Computed values

1. anti-CdI2-type ditantalum carbide: TPSS (remark: doubtful: it includes the strain energy of another functional's geometry) formation energy from the elements -0.67 eV/atom [expt.: formation enthalpy = -197.5 kJ/mol (298 K)]